Calculated properties

We ran PET-MAD-S 1.6+D3(BJ) (machine-learned potential) on hexagonal GaSSeTl in #186 (+3.6% (0001) biaxial strain) (remark: without LO-TO splitting) and found that its top optical phonon is 265 cm-1.

We ran PBEsol+D3(BJ) on H4NI in P4/nmm (remark: without LO-TO splitting) and found that its top optical phonon is 3085 cm-1.

When trigonal S<sub>2</sub>Se<sub>4</sub>Sn<sub>2</sub>Zr in #156 (uniaxial strain ∥ [0001]: +2.4%) is calculated with r2SCAN+D3(BJ) (remark: without LO-TO splitting), the top optical phonon is 325 cm-1.

We ran PET-OMat-S (machine-learned potential) on NbTiZnIn in P4mm (remark: without LO-TO splitting) and found that its top optical phonon is 236 cm-1.

When tetragonal CuGe<sub>2</sub>MnSc in #119 (lattice parameters set to YCuMnGe<sub>2</sub> values) is calculated with PET-OMat-S (machine-learned potential) (remark: without LO-TO splitting), the top optical phonon is 256 cm-1.

When monoclinic AlNb in #11 is calculated with GGA-PBEsol (remark: without LO-TO splitting), the top optical phonon is 344 cm-1.

When B2 NiMn in Pm-3m (+4.5% uniaxial strain along [001]) is calculated with HSE06 (remark: without LO-TO splitting), the top optical phonon is 249 cm-1.

We ran r²SCAN on Cs2H2FCl3 in Fmm2 (+2.4% uniaxial strain along [100]) (remark: without LO-TO splitting) and found that its top optical phonon is 2835 cm-1.

We ran SOGGA on trigonal CdNa<sub>2</sub>STe in #156 (remark: without LO-TO splitting) and found that its top optical phonon is 259 cm-1.

We ran HISS on Pt6AuAs in Fm-3m (remark: without LO-TO splitting) and found that its top optical phonon is 198 cm-1.

We ran HSE06+D3(BJ) on tetragonal SeO<sub>2</sub> (selenium dioxide) in #135 (-2% (001) biaxial strain) (remark: without LO-TO splitting) and found that its top optical phonon is 974 cm-1.

We ran HSE06 on YB6 in Pm-3m (remark: without LO-TO splitting) and found that its top optical phonon is 1370 cm-1.